r2SCAN+rVV10 predicts that monoclinic AgAlP2Se6 in C2 (remark: without LO-TO splitting) has a top optical phonon of 481 cm⁻¹.